DFT results

Within HSE06, Fe on Ga's site next to P on N's site in wurtzite GaN (P63mc) (charge +1, spin 2, about C3v symmetry, nucleus: Ga with 4 N at 1.92 to 1.98 Å, 2.91 Å from the atom with the most spin, mean of 3 alike) (remark: may be spin-contaminated) is found to have a ⁶⁹Ga nuclear quadrupole coupling eQV_zz/h of 15.8 MHz, an EFG asymmetry parameter η of 0.71, a Voronoi atomic spin population ρ of 0.003 electrons, a s-orbital spin population in the atom's PAW sphere of 0.001 electrons and an integrated d spin density inside the atomic PAW sphere of 0.002 electrons.

The In_Ga–Mg_Ga pair in β-gallium oxide (charge +1, spin 1, on the Ga site with 6 O at a mean 2.00 Å and the Ga site with 6 O at a mean 2.00 Å, about C1 symmetry, nucleus: Ga with 6 O at 1.92 to 2.12 Å, 2.12 Å from the atom with the most spin) was studied in DD-PBE0 on HSE06 geometries, where its ⁶⁹Ga nuclear quadrupole coupling eQV_zz/h equals 22.6 MHz and its Voronoi atomic spin population ρ equals -0.006 electrons.